Calculated properties

crystal & symmetry & case & functional & shortest distance between the two Pb atoms [Å] \\
\hline
Na7PbLi8S8 & Cm & distant pair & HSE06 & 5.176 \\
Ca4Y7PbO16 & C2 & middle one of the dopant pairs & HSE06 & 5.905 \\
CaCu4Al7Pb & P1 & far pair & r2SCAN & 4.335 \\
Co25Pb2 & Immm & dopants close together & r2SCAN & 2.848 \\